BaHgAs [#194]; DFT-PBE; calculated band gap: 0.00 eV